[TASK on r2SCAN geometries] ZnO (P63mc) with Ti on 6.25% of the Zn sites (2.6×10²¹ cm⁻³), periodic array of neutral dopants, at the undoped r2SCAN lattice, site symmetry m, no spin-orbit coupling (remark: not checked against measurements; another form is close in energy, and other methods may prefer it): mean energy of the lowest majority-spin Ti d level in the conduction band above the valence band edge = 2.98 eV, bottom of the lowest Ti d level in the majority-spin channel of the conduction band, relative to the valence band maximum = 2.91 eV, E_top(lowest majority-spin Ti d, CB) − E_VBM = 3.08 eV, occupied fraction of the lowest Ti d-derived majority-spin level inside the conduction band = 100 %, localisation on the Ti atom of the lowest majority-spin Ti d band in the conduction band = 84 %